- amorphous InGaZnO4 of low density (5.53 g/cm³), Ga atom (bonded to 4 O; 3.88 Å from the defect) at an O vacancy holding one H (charge -1; as H on metal; the missing O was bonded to 2 In and 1 Zn; nearest metals In at 2.0 Å, In at 2.1 Å, Zn at 2.7 Å, Zn at 3.5 Å and In at 3.6 Å): DFT-r2SCAN (remark: such values missed their lab check; a learned potential made the glass; it may ionize in a larger cell; metals trap two of the electrons, and in HSE06 such forms are almost never as stable as charge +1) quadrupole coupling C_Q of ⁷¹Ga 19.2 MHz, field-gradient asymmetry η 0.50
- the reaction Ti(N(CH3)2)(NH)* + H* → Ti(NH)* + HN(CH3)2* on N/Ti-terminated TiN(100): optB88-vdW//rev-vdW-DF2 (remark: this method puts whole depositions too far uphill) reaction energy (each species adsorbed separately) 1.03 eV
- amorphous HfO2 film surface with an areal OH density of 6.7/nm², reaction [CH3S]* + Hf(NMe2)4 → NMe2* + [CH3S]Hf(NMe2)3 (Hf(NMe2)4 = tetrakis(dimethylamido)hafnium) at a full inhibitor layer of methanethiol (bound by MeSH + OH* → CH3S* + H2O; 3.3 per nm²), 1.19 nm² cell, gas at 10 Pa: transition-state theory on HSE06-D3(BJ)//r2SCAN+rVV10 (remark: not checked against measurements; from a constrained structure, not a true saddle; one patch of a glass that a learned potential made; the products lie above the transition state; the separated products may be too high; with estimated vibrations) log10 of the net rate per site in s⁻¹, ignoring competing reactions (150 °C) -4.0, log10 of the net rate per site in s⁻¹, ignoring competing reactions (250 °C) -4.7, log10 of the net rate per site in s⁻¹, ignoring competing reactions (350 °C) -5.2
- AlH2Cl/Cu(111): rev-vdW-DF2 (remark: this method missed its lab check) adsorption energy (negative if bound) -1.62 eV, formation energy (against Al(s), HCl(g) and H2(g)) -1.80 eV
- diamond (C), substitutional Cu dopant, charge +1, spin 1, about C3v symmetry, nucleus: C with 3 C at 1.50 Å and 1 Cu at 1.82 Å, 1.82 Å from the atom with the most spin: DFT-HSE06 principal ¹³C hyperfine value (smallest in size) -0.78 MHz, principal ¹³C hyperfine value (middle in size) -0.78 MHz, principal ¹³C hyperfine value (largest in size) -10.0 MHz, core-polarization part of the isotropic ¹³C hyperfine coupling 3.61 MHz
- Σ5 (210) symmetric tilt boundary with [001] tilt axis in face-centered cubic gold: DFT-PBEsol (remark: the same calculation in r2SCAN missed its lab check) grain boundary energy 0.555 J/m²
- 3C-SiC (space group F-43m), Ru on Si's site: DD-RSH-CAM emission width at 300 K (electron capture at charge +1) 0.36 eV
- OH-terminated α-cristobalite SiO2(101) bearing 4.9 single Si–OH groups per square nanometer, Zr atom (in Cl2H2NZr; bonded to N and 2 Cl, and to 2 O of the surface) of the adsorbed product of the step O-ZrCl3* + NH3 → O-ZrCl2(NH2)* + HCl (earlier: ZrCl4 binds at O-H and loses Cl as HCl), coverage 0.61 per nm²: r2SCAN on r2SCAN+rVV10 geometries (remark: the product may have lower forms) Bader charge of Zr (ground state) 2.51 e, Bader charge of Zr (with the core hole, counting its charge) 2.50 e, adsorbate's gain of Bader electrons with the core hole (which overstates the charge transfer) 0.33